Simulation summary

Compound & Space group & Case & Method & Result & experiment \\
\hline
SrLa2O4 & #63 & - & PBE & formation enthalpy -3.14 eV per atom & - \\
beta-silicon nitride(0001) surface & - & 5.8 Å thick film & AM05 & electron affinity 3.76 eV & Si3N4 (amorphous): electron affinity = 2.1 eV \\